First-principles data

pristine Pd(111), surface Pd atom (bonded to H and 9 Pd, and to Cl of the adsorbate; 0.1 Å above the adsorbate-free surface's top heavy atom) beside reacted HCl (split into Cl (on Pd) and H (on Pd)), surface coverage 0.95 nm⁻² / RPBE ΔSCF on r2SCAN+rVV10 geometries (remark: other products may be lower) / core-level Pd 3d5/2 binding energy (from the Fermi level, calibrated to one measured line): 335.09 eV / core-level Pd 3d5/2 binding-energy shift (relative to the substrate's own line): 0.00 eV